Computed values

Ir₂CrTa (space group I4/mmm) by DFT-r2SCAN -> real part of the dielectric function at 633 nm 9.5, optical dielectric constant (imaginary part, 633 nm) 26
Ni₄CaP₂ (space group R3̄m) by DFT-r2SCAN -> real part of the dielectric function at 633 nm -3.3, optical dielectric constant (imaginary part, 633 nm) 14
Zn₂AuNi (space group P4/mmm) by DFT-r2SCAN -> real part of the dielectric function at 633 nm -7.8, optical dielectric constant (imaginary part, 633 nm) 8.0
Ru₂LaSb₂ (space group P4/nmm) by DFT-r2SCAN -> real part of the dielectric function at 633 nm -1.2, optical dielectric constant (imaginary part, 633 nm) 17